Relaxed structures from a DFT study of Sc on Hf's site near the interface of monoclinic HfO2(001) on amorphous SiO2

They can include metastable forms and reference structures, such as a clean host or a free molecule. Learned potentials proposed many of the starting structures, and made any amorphous part.

A periodic cell (Hf49O178ScSi39, charge +1), relaxed in r2SCAN:
267
Lattice="11.4649 0 0 0.1224 11.5557 0 0 0 26.6217" pbc="T T T"
O 0.51 4.058 0.038
O 3.358 11.25 0.015
O 10.45 1.839 0.093
O 8.069 8.75 0.079
O 1.191 6.638 0.173
O 6.105 4.024 0.27
O 2.741 2.239 0.506
O 9.625 5.353 0.516
O 0.654 9.207 0.512
O 7.437 0.223 0.637
Sc 3.803 6.543 0.691
O 5.77 6.746 0.651
Hf 5.654 11.36 0.685
O 3.457 8.597 0.889
Hf 9.957 9.109 1.106
Hf 0.74 2.252 1.206
Hf 7.651 4.529 1.226
Hf 9.074 0.851 1.42
Hf 4.66 3.123 1.376
Hf 0.138 5.568 1.612
Hf 2.295 10.184 1.559
O 3.564 4.821 1.726
Hf 6.834 7.938 1.662
O 1.116 0.333 1.773
O 8.283 2.738 1.792
O 5.898 9.706 1.892
O 10.603 7.377 1.979
O 5.457 1.418 2.369
O 3.357 8.332 2.359
O 10.115 10.71 2.408
O 0.884 3.765 2.538
O 7.776 6.166 2.521
O 10.781 1.758 2.748
O 8.6 8.692 2.744
O 3.84 10.95 2.743
O 6.263 4.042 2.807
O 1.593 6.264 2.882
O 3.512 2.821 3.236
O 10.316 5.132 3.244
O 8.134 0.587 3.299
O 1.235 9.735 3.286
O 5.847 7.565 3.447
Hf 0.181 0.042 3.701
Hf 7.117 2.325 3.7
Hf 2.619 4.62 3.67
Hf 9.445 6.959 3.727
Hf 4.881 9.376 3.727
Hf 3.964 1.042 4.041
Hf 8.642 10.325 4.136
Hf 10.84 3.37 4.171
Hf 6.296 5.693 4.184
Hf 1.648 7.902 4.161
O 1.922 0.773 4.404
O 8.833 3.052 4.509
O 4.302 5.379 4.473
O 6.644 10.035 4.47
O 11.169 7.55 4.598
O 5.856 1.325 5.039
O 3.575 8.273 4.998
O 1.299 3.641 5.095
O 8.203 5.936 5.142
O 10.532 10.561 5.056
O 11.136 1.475 5.341
O 4.37 10.726 5.338
O 6.581 3.792 5.384
O 2.038 6.093 5.435
O 8.914 8.401 5.384
O 3.583 2.033 5.909
O 1.32 8.94 5.948
O 8.261 11.305 5.945
O 10.481 4.382 5.974
O 5.926 6.624 6.029
Hf 1.58 1.748 6.299
Hf 6.253 10.97 6.329
Hf 8.461 4.058 6.369
Hf 3.902 6.345 6.372
Hf 10.798 8.616 6.39
Hf 9.888 0.426 6.741
Hf 5.302 2.754 6.73
Hf 3.074 9.657 6.71
Hf 0.759 5.062 6.804
Hf 7.672 7.346 6.81
O 2.111 11.438 7.025
O 8.955 2.239 7.139
O 4.353 4.541 7.138
O 6.7 9.132 7.102
O 11.293 6.853 7.249
O 6.196 1.05 7.665
O 1.641 3.35 7.713
O 3.987 7.971 7.696
O 10.859 10.274 7.659
O 8.557 5.65 7.788
O 4.754 10.526 7.924
O 0.089 1.287 7.954
O 6.997 3.625 8
O 9.328 8.19 8.043
O 2.435 5.916 8.051
O 8.812 0.084 8.535
O 4.264 2.435 8.542
O 2.008 9.305 8.504
O 11.144 4.705 8.636
O 6.633 7.029 8.677
Hf 7.895 1.877 8.925
Hf 5.64 8.812 8.942
Hf 1.078 11.109 8.89
Hf 3.308 4.211 8.995
Hf 10.215 6.508 9.093
Hf 4.686 0.599 9.297
Hf 0.147 2.89 9.391
Hf 9.365 9.828 9.381
Hf 7.084 5.207 9.46
Hf 2.472 7.558 9.456
O 2.69 0.259 9.663
O 7.37 9.528 9.725
O 9.623 2.438 9.874
O 5.08 4.881 9.867
O 0.518 7.094 9.931
O 11.254 10.125 10.211
O 6.58 0.835 10.259
O 2.015 3.171 10.308
O 8.954 5.382 10.425
O 4.408 7.732 10.363
O 7.32 3.291 10.547
O 5.118 10.231 10.51
O 0.446 0.987 10.555
O 2.819 5.598 10.651
O 9.679 7.921 10.729
O 4.304 1.615 11.076
O 2.098 8.833 11.111
O 8.958 10.942 11.148
O 11.244 3.856 11.273
Hf 2.299 1.205 11.543
O 6.699 6.108 11.517
Hf 9.206 3.612 11.614
Hf 4.694 5.904 11.648
Hf 7.046 10.446 11.613
Hf 0.109 8.241 11.728
Hf 6.12 2.182 11.811
Hf 3.845 9.457 11.902
Hf 10.746 11.524 11.85
Hf 1.547 4.582 12.052
O 3.015 11.133 12.346
Hf 8.408 7.015 12.382
O 7.514 8.742 12.371
O 4.997 3.843 12.504
O 1.462 6.873 12.592
O 10.992 9.821 12.723
O 9.63 1.645 12.799
O 7.203 0.652 12.885
O 2.53 2.877 12.856
O 4.012 7.689 12.987
O 7.598 3.056 13.062
O 9.35 4.913 13.114
O 5.449 10.491 13.086
O 0.694 0.651 13.155
O 10.48 7.049 13.161
O 3.281 5.377 13.293
O 4.772 1.575 13.61
Si 3.987 3.082 13.561
Si 2.72 6.875 13.606
Si 8.243 1.687 13.659
O 0.474 4.768 13.671
Si 10.585 5.572 13.954
Si 5.032 0.026 14.252
O 1.606 9.823 14.271
O 8.096 6.914 14.357
Si 0.843 11.292 14.483
O 3.865 3.473 15.078
O 2.324 7.408 15.083
O 3.929 11 15.087
O 10.8 11.027 15.072
O 8.209 1.652 15.28
O 6.14 0.226 15.396
Si 1.609 8.794 15.542
O 8.955 9.119 15.54
O 10.422 5.394 15.555
O 1.543 0.422 15.722
Si 8.237 7.661 15.763
O 11.518 8.617 15.92
Si 10.354 9.762 16.001
Si 6.896 1.365 16.245
Si 2.913 11.117 16.323
O 6.008 2.724 16.427
O 6.764 7.833 16.38
Si 4.616 3.572 16.494
O 4.787 5.158 16.739
O 2.422 9.601 16.705
O 9.045 6.913 16.987
Si 10.271 5.866 17.093
O 10.261 10.283 17.512
O 3.46 0.318 17.571
O 3.568 2.975 17.558
O 0.167 6.587 17.596
O 7.216 0.762 17.71
O 4.593 7.702 17.665
Si 6.114 8.289 17.769
Si 4.222 6.136 17.908
O 6.37 9.87 17.864
O 2.643 5.982 18.102
O 10.038 4.688 18.229
Si 3.13 1.68 18.4
O 1.556 1.68 18.73
Si 7.066 11.053 18.72
Si 1.236 6.358 18.779
O 6.718 7.635 19.143
Si 10.101 10.556 19.081
O 5.009 5.62 19.225
O 8.504 10.673 19.384
O 10.791 0.34 19.456
O 4.039 1.708 19.72
Si 10.751 4.36 19.682
O 0.699 5.154 19.716
O 1.389 7.694 19.66
Si 0.423 1.444 19.865
O 10.788 9.354 19.937
O 5.972 11.327 19.877
O 11.049 2.809 19.981
Si 6.198 6.373 20.007
O 7.423 5.37 20.285
Si 0.772 8.898 20.512
O 1.858 10.112 20.485
Si 4.873 0.746 20.704
O 9.846 4.838 20.943
O 1.211 0.986 21.236
O 5.539 6.776 21.446
O 5.921 1.641 21.539
Si 8.366 4.968 21.535
Si 2.239 11.229 21.611
O 3.843 11.53 21.586
O 5.302 4.134 21.934
O 0.597 8.461 22.076
O 7.811 3.557 22.18
Si 6.309 2.948 22.379
Si 5.082 5.636 22.499
O 8.312 6.179 22.645
O 3.56 5.701 22.963
O 1.768 10.59 23.061
Si 0.795 9.32 23.425
O 6.023 5.798 23.822
O 6.055 2.462 23.918
Si 7.399 6.61 23.924
O 10.812 9.791 23.973
O 7.104 8.168 24.206
O 10.094 0.684 24.323
O 1.723 4.639 24.333
O 11.21 2.972 24.396
Si 3.235 5.166 24.463
O 8.299 10.378 24.516
O 3.481 1.441 24.552
O 10.752 5.49 24.725
O 1.337 8.382 24.656
Si 9.825 10.744 24.807
Si 4.782 2.413 24.891
O 4.13 3.887 24.957
Si 0.356 4.321 25.043
Si 11.053 1.603 25.193
O 8.216 6.138 25.256
Si 7.311 9.357 25.296
O 3.482 6.347 25.472
O 1.08 1.053 25.652
Si 9.736 6.186 25.747
O 5.976 10.101 25.774
Si 2.718 1.062 25.934
O 10.44 7.703 25.94
Si 0.675 7.961 26.067
O 5.148 1.738 26.35
O 10.018 10.728 26.425

A periodic cell (Hf49O178ScSi39, charge +1), relaxed in r2SCAN:
267
Lattice="11.4649 0 0 0.1224 11.5557 0 0 0 26.6217" pbc="T T T"
O 10.64 1.754 0.116
O 0.582 4.024 0.119
O 3.485 5.016 0.145
O 3.022 8.539 0.09
O 8.011 8.739 0.084
O 3.518 11.245 0.078
O 6.477 4.148 0.209
O 1.337 6.694 0.17
O 2.865 2.227 0.426
O 9.819 5.336 0.467
O 0.735 9.29 0.54
O 7.54 0.106 0.732
Hf 5.739 11.365 0.749
O 5.423 6.705 1.021
Hf 10.119 8.995 0.982
Hf 0.9 2.199 1.248
Hf 4.923 3.335 1.162
Sc 3.342 6.811 1.189
Hf 8.018 4.447 1.263
Hf 9.235 0.726 1.397
Hf 2.509 10.077 1.546
Hf 0.226 5.538 1.589
Hf 6.943 7.966 1.704
O 1.284 0.278 1.763
O 8.488 2.621 1.781
O 5.863 9.615 1.85
O 10.778 7.337 2.018
O 4.983 5.755 2.06
O 5.532 1.533 2.295
O 7.857 6.167 2.399
O 10.241 10.641 2.406
O 0.991 3.746 2.594
O 3.324 8.398 2.631
O 10.905 1.71 2.746
O 8.678 8.645 2.691
O 4.002 11.025 2.725
O 6.507 3.954 2.764
O 1.94 6.148 2.757
O 3.661 3.095 2.975
O 10.366 5.071 3.167
O 8.257 0.542 3.288
O 1.338 9.748 3.301
O 6.061 7.654 3.547
Hf 7.209 2.252 3.662
Hf 9.543 6.94 3.711
Hf 0.414 11.545 3.665
Hf 4.903 9.364 3.761
Hf 4.035 1.186 3.895
Hf 2.576 4.542 3.896
Hf 6.278 5.672 4.064
Hf 8.733 10.295 4.105
Hf 10.863 3.314 4.165
Hf 1.83 7.941 4.166
O 2.012 0.894 4.327
O 6.709 10.095 4.411
O 8.897 3.013 4.502
O 4.323 5.326 4.515
O 11.29 7.511 4.562
O 5.867 1.321 4.968
O 8.23 5.919 5.045
O 10.605 10.554 5.05
O 1.283 3.642 5.162
O 3.704 8.242 5.168
O 11.223 1.462 5.348
O 6.624 3.773 5.347
O 9 8.375 5.341
O 4.401 10.746 5.321
O 2.078 6.079 5.436
O 3.612 2.234 5.734
O 10.499 4.415 5.931
O 1.404 8.972 5.909
O 8.32 11.299 5.914
O 5.974 6.561 6.011
Hf 1.649 1.744 6.291
Hf 8.479 4.074 6.327
Hf 10.875 8.625 6.345
Hf 6.305 10.977 6.275
Hf 3.967 6.36 6.402
Hf 9.936 0.428 6.718
Hf 5.34 2.78 6.689
Hf 7.696 7.344 6.742
Hf 3.156 9.665 6.741
Hf 0.754 5.079 6.836
O 2.196 11.472 7.015
O 8.997 2.254 7.119
O 6.712 9.124 7.053
O 4.408 4.552 7.172
O 11.333 6.877 7.246
O 6.218 1.069 7.607
O 10.906 10.277 7.633
O 1.661 3.352 7.716
O 8.579 5.67 7.727
O 4.019 7.96 7.765
O 4.802 10.527 7.918
O 0.125 1.283 7.953
O 7.025 3.635 7.973
O 2.455 5.916 8.045
O 9.351 8.208 8.007
O 8.833 0.087 8.497
O 4.237 2.407 8.475
O 2.026 9.312 8.485
O 11.151 4.713 8.623
O 6.668 7.038 8.648
Hf 7.922 1.882 8.891
Hf 5.674 8.81 8.937
Hf 1.1 11.113 8.885
Hf 3.327 4.212 8.981
Hf 10.211 6.537 9.076
Hf 4.693 0.605 9.273
Hf 0.16 2.89 9.384
Hf 7.103 5.216 9.42
Hf 9.375 9.836 9.352
Hf 2.486 7.566 9.46
O 2.707 0.252 9.677
O 7.388 9.543 9.711
O 9.638 2.427 9.87
O 5.102 4.885 9.859
O 0.516 7.121 9.907
O 6.577 0.859 10.219
O 11.256 10.145 10.191
O 2.026 3.182 10.314
O 8.966 5.361 10.35
O 4.431 7.742 10.383
O 7.333 3.299 10.52
O 5.128 10.239 10.499
O 0.468 1.005 10.551
O 2.83 5.61 10.62
O 9.672 7.93 10.712
O 4.309 1.626 11.062
O 2.099 8.861 11.09
O 8.948 10.984 11.107
O 11.243 3.866 11.254
O 6.72 6.142 11.514
Hf 2.31 1.224 11.554
Hf 9.203 3.642 11.589
Hf 4.707 5.928 11.621
Hf 7.04 10.492 11.589
Hf 0.088 8.276 11.7
Hf 10.604 0.014 11.82
Hf 6.12 2.217 11.78
Hf 3.843 9.482 11.896
Hf 1.551 4.597 12.025
O 7.515 8.809 12.386
O 2.996 11.148 12.362
O 4.997 3.867 12.454
O 1.435 6.881 12.526
Hf 8.365 7.069 12.454
O 10.947 9.858 12.684
O 9.614 1.679 12.794
O 7.187 0.693 12.855
O 2.538 2.907 12.884
O 7.589 3.098 13.044
O 3.976 7.731 12.998
O 9.326 4.986 13.069
O 5.427 10.534 13.066
O 0.65 0.645 13.16
O 3.269 5.406 13.232
O 10.448 7.117 13.187
O 4.743 1.616 13.636
Si 8.221 1.724 13.645
Si 4.009 3.146 13.56
O 0.456 4.802 13.633
Si 2.681 6.89 13.56
Si 10.575 5.615 13.92
Si 4.981 0.047 14.244
O 1.525 9.775 14.233
O 7.953 6.974 14.41
Si 0.753 11.242 14.457
O 4.048 3.71 15.028
O 2.22 7.351 15.038
O 10.705 10.983 15.047
O 3.876 11.008 15.072
O 8.155 1.675 15.264
O 6.108 0.207 15.375
O 10.388 5.425 15.509
Si 1.514 8.738 15.5
O 1.451 0.342 15.712
O 8.839 9.11 15.658
Si 8.104 7.655 15.86
O 11.423 8.586 15.888
Si 10.274 9.743 16.02
Si 6.863 1.332 16.241
Si 2.83 11.039 16.29
O 5.944 2.651 16.509
Si 4.575 3.535 16.537
O 6.681 7.795 16.595
O 2.364 9.515 16.648
O 8.929 6.829 17.006
O 4.791 5.026 17.102
Si 10.19 5.835 17.053
O 3.352 2.822 17.305
O 10.266 10.29 17.525
O 3.309 0.197 17.592
O 11.479 6.627 17.619
O 7.231 0.686 17.672
O 4.425 7.641 17.678
Si 5.906 8.291 17.914
O 6.164 9.882 17.931
O 2.453 5.902 18.025
O 9.997 4.588 18.107
Si 4.04 6.105 18.057
Si 2.941 1.618 18.284
O 1.372 1.644 18.643
Si 6.983 11.038 18.719
Si 1.101 6.358 18.771
Si 10.019 10.525 19.091
O 6.292 7.784 19.432
O 8.409 10.562 19.354
O 10.625 0.346 19.506
O 3.876 1.758 19.574
Si 10.611 4.346 19.614
O 4.556 5.812 19.562
O 1.357 7.698 19.623
O 0.527 5.191 19.733
Si 0.29 1.443 19.838
O 10.741 9.341 19.944
O 5.948 11.476 19.879
O 10.942 2.822 19.992
Si 5.785 6.521 20.323
O 7.045 5.522 20.401
O 1.808 10.14 20.424
Si 0.745 8.904 20.484
Si 4.754 0.883 20.599
O 9.57 4.868 20.733
O 1.127 1.011 21.182
O 5.691 1.942 21.354
O 3.649 0.071 21.503
Si 8.173 5.09 21.466
Si 2.179 11.269 21.544
O 5.223 6.816 21.842
O 0.626 8.456 22.047
O 7.619 3.706 22.145
Si 6.154 3.055 22.394
O 5.011 4.225 22.376
O 8.339 6.31 22.55
Si 5.006 5.719 23.03
O 1.742 10.63 22.995
Si 0.818 9.329 23.391
O 6.201 2.209 23.799
Si 7.572 6.65 23.939
O 10.832 9.762 23.942
O 6.275 5.732 24.016
O 3.784 5.98 24.071
O 7.154 8.178 24.236
O 10.187 0.664 24.33
O 11.275 2.958 24.452
O 8.341 10.405 24.521
O 3.695 1.249 24.581
O 1.977 4.342 24.583
O 1.455 8.439 24.59
O 11.037 5.537 24.756
Si 9.88 10.726 24.794
Si 5.026 2.155 24.871
O 4.493 3.651 25.023
Si 0.483 4.265 25.114
Si 11.184 1.548 25.194
Si 3.403 4.816 25.156
O 8.454 6.109 25.171
Si 7.333 9.4 25.299
O 1.221 0.965 25.559
Si 9.946 6.254 25.713
O 6.01 10.176 25.754
Si 2.826 0.996 25.931
O 10.381 7.762 25.993
Si 1.496 8.205 26.178
O 5.439 1.719 26.383
O 10.066 10.711 26.417

A periodic cell (Hf49O178ScSi39, net moment 1 μB), relaxed in r2SCAN:
267
Lattice="11.4649 0 0 0.1224 11.5557 0 0 0 26.6217" pbc="T T T"
O 0.535 4.057 0.028
O 1.119 6.699 0.031
O 10.481 1.799 0.105
O 2.943 8.618 0.125
O 7.965 8.839 0.116
O 3.451 11.312 0.074
O 6.175 4.13 0.306
O 2.774 2.285 0.539
O 9.661 5.261 0.524
O 0.629 9.255 0.485
O 7.45 0.235 0.625
O 5.519 6.998 0.631
Hf 5.67 11.391 0.716
Hf 10.021 8.989 0.976
Sc 3.662 6.83 1.101
Hf 0.775 2.197 1.219
Hf 7.774 4.466 1.247
Hf 9.118 0.759 1.41
Hf 4.734 3.203 1.42
Hf 0.144 5.535 1.592
Hf 6.822 7.943 1.642
Hf 2.426 10.071 1.557
O 1.195 0.286 1.77
O 8.323 2.661 1.819
O 3.673 4.896 1.813
O 5.87 9.699 1.889
O 10.673 7.318 1.983
O 5.492 1.434 2.383
O 10.139 10.664 2.395
O 0.925 3.746 2.533
O 7.764 6.144 2.459
O 3.293 8.37 2.616
O 10.823 1.723 2.744
O 8.643 8.633 2.717
O 6.317 4.001 2.834
O 1.667 6.262 2.798
O 3.889 10.961 2.759
O 10.34 5.085 3.21
O 8.149 0.529 3.292
O 3.551 2.83 3.252
O 1.241 9.715 3.262
O 5.855 7.53 3.448
Hf 7.158 2.27 3.697
Hf 2.651 4.615 3.676
Hf 9.508 6.948 3.703
Hf 4.854 9.331 3.747
Hf 0.347 11.536 3.655
Hf 3.99 1.035 4.037
Hf 1.786 7.915 4.131
Hf 8.682 10.268 4.097
Hf 10.878 3.327 4.16
Hf 6.33 5.669 4.174
O 1.95 0.761 4.409
O 8.872 3.017 4.511
O 4.339 5.359 4.505
O 6.674 9.986 4.466
O 11.235 7.54 4.559
O 5.882 1.292 5.046
O 10.559 10.532 5.045
O 1.322 3.619 5.099
O 8.236 5.912 5.108
O 3.667 8.229 5.175
O 11.162 1.451 5.34
O 4.387 10.707 5.345
O 6.616 3.761 5.394
O 2.076 6.068 5.408
O 8.962 8.367 5.374
O 3.61 2.022 5.917
O 1.374 8.961 5.916
O 8.292 11.278 5.928
O 10.51 4.373 5.955
O 5.972 6.589 6.048
Hf 1.605 1.721 6.287
Hf 10.864 8.602 6.342
Hf 6.293 10.942 6.3
Hf 8.493 4.038 6.35
Hf 3.939 6.341 6.383
Hf 9.914 0.398 6.711
Hf 5.33 2.733 6.725
Hf 3.12 9.635 6.747
Hf 0.789 5.045 6.781
Hf 7.714 7.332 6.791
O 2.15 11.429 7.043
O 8.984 2.221 7.136
O 6.731 9.109 7.111
O 4.386 4.52 7.153
O 11.328 6.839 7.232
O 10.891 10.26 7.644
O 6.223 1.03 7.664
O 1.667 3.337 7.713
O 8.586 5.638 7.768
O 4.016 7.94 7.779
O 4.792 10.504 7.935
O 0.112 1.276 7.952
O 7.03 3.61 8.003
O 2.454 5.903 8.042
O 9.364 8.177 8.037
O 8.836 0.065 8.523
O 2.012 9.281 8.507
O 4.292 2.417 8.553
O 11.164 4.69 8.621
O 6.676 7.018 8.688
Hf 7.923 1.857 8.911
Hf 5.677 8.792 8.949
Hf 1.098 11.098 8.879
Hf 3.332 4.196 8.981
Hf 10.242 6.498 9.07
Hf 4.713 0.581 9.291
Hf 0.17 2.879 9.375
Hf 7.111 5.19 9.438
Hf 9.388 9.815 9.36
Hf 2.503 7.541 9.459
O 2.716 0.234 9.675
O 7.401 9.52 9.734
O 9.647 2.422 9.877
O 5.104 4.879 9.87
O 0.536 7.09 9.922
O 11.267 10.112 10.206
O 6.599 0.825 10.259
O 2.032 3.16 10.309
O 8.974 5.362 10.399
O 4.439 7.719 10.402
O 0.469 0.977 10.547
O 7.341 3.278 10.543
O 5.143 10.218 10.518
O 2.835 5.588 10.641
O 9.693 7.904 10.735
O 4.326 1.599 11.083
O 2.117 8.834 11.109
O 8.974 10.947 11.139
O 11.261 3.857 11.265
Hf 2.32 1.197 11.536
O 6.724 6.105 11.531
Hf 9.222 3.616 11.597
Hf 4.717 5.909 11.636
Hf 7.065 10.451 11.609
Hf 0.117 8.245 11.711
Hf 6.138 2.184 11.801
Hf 10.756 11.528 11.832
Hf 3.858 9.458 11.907
Hf 1.56 4.58 12.039
Hf 8.415 7.023 12.391
O 7.533 8.754 12.383
O 3.031 11.134 12.368
O 5.011 3.84 12.492
O 1.464 6.871 12.57
O 11.008 9.829 12.714
O 9.645 1.647 12.803
O 7.215 0.659 12.887
O 2.542 2.879 12.856
O 4.008 7.713 13.019
O 0.701 0.657 13.145
O 7.613 3.065 13.058
O 9.356 4.935 13.096
O 5.464 10.496 13.095
O 10.486 7.072 13.186
O 3.29 5.39 13.276
O 4.775 1.581 13.627
Si 4.002 3.089 13.551
Si 2.714 6.88 13.595
Si 8.255 1.697 13.654
O 0.482 4.778 13.668
Si 10.592 5.581 13.945
Si 5.031 0.029 14.254
O 1.596 9.82 14.268
O 8.058 6.935 14.373
Si 0.834 11.29 14.464
O 3.9 3.538 15.055
O 2.28 7.394 15.073
O 3.934 11.001 15.101
O 10.786 11.041 15.05
O 8.206 1.669 15.279
O 6.142 0.233 15.399
O 10.396 5.391 15.545
Si 1.584 8.789 15.534
O 8.928 9.147 15.538
O 1.531 0.412 15.711
Si 8.207 7.691 15.772
O 11.492 8.642 15.927
Si 10.33 9.789 15.99
Si 6.892 1.379 16.238
Si 2.895 11.105 16.317
O 5.997 2.733 16.433
O 6.755 7.876 16.439
Si 4.607 3.582 16.492
O 2.408 9.588 16.696
O 4.792 5.152 16.815
O 9.03 6.939 16.982
Si 10.243 5.881 17.075
O 3.517 2.959 17.498
O 10.224 10.336 17.492
O 3.405 0.305 17.586
O 0.146 6.593 17.567
O 7.208 0.785 17.708
O 4.544 7.713 17.651
Si 6.047 8.337 17.799
Si 4.181 6.152 17.939
O 6.271 9.928 17.886
O 2.6 5.971 18.104
O 9.991 4.722 18.224
Si 3.061 1.69 18.367
O 1.481 1.715 18.676
Si 7.018 11.095 18.726
Si 1.196 6.388 18.767
Si 10.054 10.592 19.063
O 6.591 7.738 19.223
O 4.919 5.701 19.305
O 10.716 0.392 19.446
O 8.455 10.675 19.371
O 1.37 7.75 19.601
O 3.956 1.752 19.694
Si 10.684 4.414 19.689
O 0.623 5.227 19.739
Si 0.363 1.493 19.833
O 10.757 9.392 19.904
O 5.955 11.429 19.895
O 11.002 2.864 19.971
Si 6.082 6.479 20.102
O 7.333 5.508 20.355
O 1.815 10.173 20.432
Si 0.747 8.943 20.47
Si 4.804 0.821 20.697
O 9.755 4.878 20.935
O 1.169 1.047 21.189
O 5.789 1.765 21.545
O 5.409 6.86 21.542
O 3.664 0.022 21.563
Si 8.293 5.049 21.57
Si 2.179 11.283 21.573
O 5.136 4.239 22.039
O 0.592 8.489 22.024
O 7.691 3.639 22.159
Si 6.191 3.055 22.401
Si 4.993 5.742 22.638
O 8.281 6.212 22.721
O 1.684 10.656 23.005
O 3.523 5.912 23.249
Si 0.771 9.341 23.387
O 6.028 2.551 23.939
O 5.991 5.829 23.904
Si 7.383 6.606 24.03
O 10.783 9.736 23.955
O 10.154 0.633 24.314
O 1.652 4.569 24.284
O 7.096 8.165 24.282
O 11.161 2.938 24.411
O 8.287 10.39 24.501
O 3.514 1.498 24.601
Si 3.104 5.138 24.612
O 1.443 8.447 24.554
O 10.68 5.464 24.73
Si 9.822 10.707 24.8
Si 4.795 2.478 24.955
O 4.119 3.953 25.045
Si 0.279 4.304 25.043
Si 11.079 1.563 25.208
O 8.133 6.01 25.341
Si 7.273 9.413 25.317
O 1.128 1.067 25.675
O 5.944 10.201 25.735
Si 9.685 6.182 25.78
O 3.089 6.171 25.856
Si 2.764 1.096 25.99
O 10.143 7.69 26.001
Si 1.488 8.227 26.147
O 5.203 1.827 26.396
O 10.001 10.723 26.417
